Compound & Space group & System & Theory & Result \\
\hline
titanium niobium boride Ti$_{2}$NbB$_{4}$ & Imm2 & - & r²SCAN & energy of formation -1.0 eV per atom \\
hafnium germanide HfGe & Cmcm & - & r²SCAN & net moment 0.0 μB per atom \\
smithsonite (ZnCO$_{3}$) & R$\bar{3}$c & - & HSE06 with spin-orbit coupling where it matters, at 300 K & density-of-states mass of the electrons in HSE06 1.15 mₑ \\
LiCuSiS$_{3}$ & P2$_{1}$ & - & r2SCAN+rVV10 & density 2.97 g/cm³; energy above competing phases 8 meV/atom; cohesive energy 4.17 eV/atom \\
iron cobalt copper telluride FeCo$_{7}$Cu$_{2}$Te$_{2}$ & P3m1 & - & r²SCAN & density 7.80 g/cm³; energy above competing phases 85 meV/atom; cohesive energy 4.17 eV/atom; states at Fermi level 0.62 per eV per atom \\
Y$_{4}$O$_{4}$(O$_{2}$)F$_{2}$ & R$\bar{3}$m & - & r²SCAN & energy of formation -3.7 eV per atom \\
Cs1 S2 Se3 Ta2 Te1 W1 & #1 & - & r²SCAN & density 6.50 g/cm³; energy above competing phases 13 meV/atom; cohesive energy 5.04 eV/atom; states at Fermi level 0.37 per eV per atom \\
calcium manganese oxide Ca$_{3}$Mn$_{2}$O$_{5}$ & R$\bar{3}$m & ion: H, by: interstitial, directions: 1 & r2SCAN (on a learned potential's structures, which DFT didn't relax again where its forces were small, with any size correction from that potential's own relaxations) & migration barrier for interstitial H along the easiest path 0.47 eV \\
Si$_{3}$S$_{5}$ & P$\bar{1}$ & - & derived from HSE06, and from the study of self-trapping (r2SCAN+rVV10, with the carrier's self-interaction removed), with any spin-orbit correction & theoretical band gap, with any spin-orbit shift, less the depth of the self-trapped hole's level 1.70 eV \\
sodium zinc tin sulfide Na$_{2}$Zn$_{3}$Sn$_{2}$S$_{8}$ & P$\bar{4}$ & - & HSE06 & theoretical least direct gap 2.56 eV; theoretical band gap with spin-orbit coupling 2.53 eV \\
calcium lanthanum silicide Ca$_{2}$La$_{3}$Si$_{3}$ & P6$_{3}$/mcm & - & PBEsol & volume 28 Å³ per atom \\
Sr$_{4}$NiPd$_{3}$B$_{4}$N$_{4}$ & Pm & - & r²SCAN & energy of formation -0.7 eV per atom \\